[DFT-PBEsol] Mo [Im-3m], substitutional Nb (Mo site) at the mixed-character 1/2⟨111⟩ dislocation with 71° between line and Burgers vector, Burgers vector 1/2⟨111⟩, line along ⟨111⟩, glide plane (110), one defect per 8.1 Å of line: distance between Nb and its closest neighboring atom at the core = 2.71 Å, Löwdin charge on Nb at the dislocation core = 0.09 e, separation between the most favourable binding site and the centre of the dislocation core = 2.4 Å, excess Voronoi cell volume at its preferred segregation site in the solute-free core = 12.4 %
[r2SCAN+rVV10] hydroxylated α-Al2O3(0001), with 15.3 bridging OH per nm², band of the symmetric Mo-F stretch of F bonded to Mo (mixed with the Al-O stretch of OH bonded to two Al; bend of OH bonded to two Al; one mode per cell) at the reacting site after the step O-H* + MoF6 → O-MoF5* + HF, 1.4 nm² cell (remark: such values missed their lab check in r2SCAN+rVV10; the product may have lower forms): ν̃_harm = 693 cm-1
[RPBE//r2SCAN+rVV10] chlorinated (-111) facet of m-HfO2 carrying 9.2 Cl per square nanometre, reaction Hf* + Cl* + H(Me2amd)(g) → Hf(Me2amd)* + HCl(g) (Me2amd = N,N'-dimethylacetamidinate) at a top Hf atom (originally bonded to 4 O and 3 Cl), 1.31 nm² cell (remark: not checked against measurements; includes the strain of a crowded layer; may include a rearrangement of the surface): reaction energy of the ligand's uptake = -1.76 eV
[ωB97M-V//ωB97X-D3(BJ)] the gas-phase dissociation IrF(CO)⁺ → Ir(CO)⁺ + F (remark: not checked against measurements): E_diss at 0 K = 3.04 eV
[DFT (LDA)] 2D In2Se3 (monolayer, structure type α-In2Se3), in a form with sixfold metals and the middle anion centred (AbCaB), on the polar form's lattice (remark: not checked against measurements): energy relative to the polar phase = 45.30 meV per 5-atom cell
[rev-vdW-DF2] free-standing 2H-MoSe2 monolayer with Ti at the Se site (remark: not checked against measurements): formation energy when neutral (from hcp Ti and solid Se) = 2.47 eV
[transition-state theory on rev-vdW-DF2//r2SCAN+rVV10] fluorine-passivated Si(100)-2×1 surface with one fluorine atom on each dimer atom, etch step (*Si)2SiF2 + HCl(g) → (*Si)SiClF2 + *SiH (HCl breaking the Si-Si back bond; once the site has reacted with 1 F2), 1.18 nm² cell (remark: r2SCAN+rVV10 missed its lab check on barriers): common logarithm of the rate in s⁻¹ per empty site for crossing the barrier from the gas at 1 Torr and 25 °C = -19.9, common logarithm of the rate in s⁻¹ per empty site for crossing the barrier from the gas at 1 Torr and 250 °C = -10.1, common logarithm of the rate in s⁻¹ per empty site for crossing the barrier from the gas at 1 Torr and 600 °C = -4.7, log10(k/s⁻¹) for barrier crossing from the adsorbed state at 25 °C = -13.4, log10(k/s⁻¹) for barrier crossing from the adsorbed state at 250 °C = -2.6
[DFT-PBEsol] polar orthorhombic (Pca21) HfO2 with Ce on 12.5% of the cation sites, (111) film at +2% biaxial strain, one quasi-random Hf28Ce4O64 cell, single domain, axis 1 the long one and 3 along the polarization as counted from fluorite (remark: not checked against measurements): stiffness coefficient C11 = 285 GPa, stiffness coefficient C22 = 362 GPa, stiffness coefficient C33 = 358 GPa, stiffness coefficient C23 = 120 GPa, stiffness coefficient C13 = 86 GPa, stiffness coefficient C12 = 110 GPa
[LAK] Ru7B3 [P63mc], r2SCAN structure: mean Fermi velocity vF = 2.17 ×10⁵ m/s
[LAK on r2SCAN geometries] a-In-Zn-O (cation ratio In:Zn = 5:1), O atom (bonded to 3 In; 3.20 Å from the defect) at an O vacancy (charge 0; the missing O was bonded to 4 In; nearest metals In at 2.1 Å, In at 2.2 Å, In at 2.6 Å, In at 2.7 Å and Zn at 3.3 Å) (remark: such values missed their lab check; a learned potential made the glass; the structure isn't a minimum in HSE06): ¹⁷O QCC (C_Q) = 5.39 MHz
[DFT-r2SCAN] amorphous multicomponent oxide with In, Ga and Zn cations in a mole ratio of 1:2:1, O atom (neighbours Ga at 1.84 Å (which has 4 O), Ga at 1.86 Å (4 O), Zn at 1.89 Å (4 O); 2.48 Å from the defect) at an O vacancy (charge +2; the missing O was bonded to 3 Ga; nearest metals Ga at 2.5 Å, Ga at 2.7 Å, Ga at 3.3 Å, Zn at 3.3 Å and Zn at 3.4 Å) (remark: such values missed their lab check; a learned potential made the glass; includes a lasting rearrangement of the glass): ¹⁷O QCC (C_Q) = 5.58 MHz, quadrupole asymmetry parameter η = 0.30
[PBE0-D3(BJ)//ωB97X-D3(BJ)] CuI + N2H4 → Cu(NH2NH) + HI (gas-phase protonolysis) (remark: the same calculation in ωB97M-V missed its lab check on transition metals' reaction enthalpies): enthalpy change from reactants to products at 298 K = 184.4 kJ/mol
[DFT-PBEsol] cubic InP [F-43m], Si_i, in the lowest form on its migration path (remark: a rival form or path lies close; the same calculation in r2SCAN missed its lab check): principal value of the isotropic elastic dipole tensor, P, for q = +2 and EF = E_VBM (positive = expansive) = 9.0 eV
[DD-r2SCAN] α-GaN, Si_N, net spin 2 μB at charge +1 and 1 μB at charge 0 (remark: one charge is never the lowest (negative U); the same atoms are lower as another defect; such barriers missed their lab check, and real ones can be far lower): Marcus barrier for electron capture in charge state +1 = 1.40 eV, Marcus barrier height for hole trapping at the defect with charge 0 = 0.35 eV
[rev-vdW-DF2] F-doped Rh(110) (one substitutional dopant, site 4.0 Å below the surface) (remark: this method missed its lab check on pure metals): reaction energy for substituting F for Rh, consuming HF(g) and yielding ½ H2(g) and Rh(s) = 3.60 eV, E_seg (vs. equivalent site 5.2 Å deep, negative when this site is preferred) = 0.03 eV
[PBE0-D3(BJ)//ωB97X-D3(BJ)] the gas-phase dissociative electron attachment e⁻ + MeC≡CMe → CH3CC + CH3⁻, parent molecule: 2-butyne (remark: not checked against measurements): thermochemical threshold Eth(0 K) = 5.51 eV
[PBE0-D3(BJ)//ωB97X-D3(BJ)] GaCl2 + H⁺ + 2e⁻ channel in the electron ionization of gas-phase GaHCl2 (remark: not checked against measurements): thermochemical threshold Eth(0 K) = 16.77 eV
[RPBE ΔSCF on r2SCAN+rVV10 geometries] Ru(0001)-(2×2) with 0.25 ML of O in hcp sites, C atom (bonded to 3 H and N; one of 8 alike) of intact adsorbed Zr(NMe2)4, coverage 0.99 per nm² (remark: its lab check passed, but had no case like this): BE(C 1s) relative to the Fermi edge with single-line experimental calibration = 284.65 eV
[RPBE//r2SCAN+rVV10] ScF3(100) surface at a six-coordinate site, reaction Sc* + 3 F* + 2 SiCl4(g) → Sc vacancy + ScFCl2(g) + 2 SiFCl3(g) at a top Sc atom (originally bonded to 6 F), 1.62 nm² cell (remark: r2SCAN+rVV10 missed its lab check on which materials etch; includes a rearrangement of the surface; the vacancy's form may be peculiar to r2SCAN+rVV10): overall energy of reaction per atom etched = 3.58 eV
[PBE0-D3(BJ)] gaseous Ni(CO)3(N2): central-atom-to-ligand Ni-C distance = 1.797 Å, central-atom-to-ligand Ni-N distance = 1.919 Å, central Ni atomic charge from intrinsic atomic orbitals = 0.64 e, Bader partial charge on the Ni centre = 0.53 e
[ωB97M-V/SMD//B3LYP-D4] cleavage of the Si–O bond by NH3 in water for the Si(OH)F2-OSiH3 cluster model of SiO2, 3 further explicit waters, etchant at 1 mol/L, associative path (remark: this method missed its lab check): G(reactant complex) − G(separated reactants) at 25 °C = -2.8 kJ/mol, ΔG of TS1 for Si-N bond formation at 25 °C with respect to the separate reactants = 31.4 kJ/mol, Gibbs free energy at 25 °C of adduct intermediate Int1 referenced to the infinitely separated reactants = 6.5 kJ/mol, ΔG of TS2 vs. separated reactants (Si–O formation, 25 °C) = 37.9 kJ/mol, Gibbs free energy change from the separated reactants to the second intermediate, an adduct, at 25 °C = 23.2 kJ/mol, free energy of the third transition state (3 hydrogen transfers) relative to the isolated reactants at 25 °C = 56.3 kJ/mol
[PBE0-D3(BJ)//ωB97X-D3(BJ)] gas-phase dissociative ionization e⁻ + AsCl2(NEtMe) → AsCl2⁺ + NEtMe + 2 e⁻ (remark: not checked against measurements): thermochemical threshold Eth(0 K) = 11.11 eV
[optB88-vdW//r2SCAN+rVV10] Cu2O(100) with 5.6 bridging OH per 100 Å² (model for the native oxide on copper), tetrakis(dimethylamido)hafnium adsorbed on a full inhibitor layer of butylphosphonic acid (bound by BuPO3H2 + OH* → PC4H10O3* + H2O; 5.6 per nm²), less one molecule per cell,, 1.43 nm² cell (remark: not checked against measurements; the reference layer relaxed to a lower form): adsorption energy for molecular (undissociated) adsorption, negative if favourable = -1.01 eV
[r2SCAN+rVV10] amorphous SiBCN containing 8 atomic percent hydrogen (modeled as Si28B24N54C8H10), reaction B-C + H2 → B-H + H-C of one molecule with one B-C bond, at one 1.61 Å bond picked as typical, with the attacked B bonded to 2 N and 1 C, and the leaving C to 1 B and 3 Si at angles of 102°, 110° and 132° to the bond (remark: barely checked against measurements; the glass is a bond-switching model; other bonds change too; this glass's gap and easiest reactions may be those of defects; probably about 0.2 eV too low, to judge by coupled cluster on molecules): saddle-point energy (isolated molecule + pristine glass taken as zero) = 2.09 eV, barrier to reaction from the molecule's energetically most favourable state beside the bond = 2.25 eV